CoMgScY (P4mm, #99) was studied in r²SCAN, where its normalized volume derivative of the magnetic moment, (V/M)(dM/dV) equals 0.89 and its bulk modulus B equals 56.6 GPa.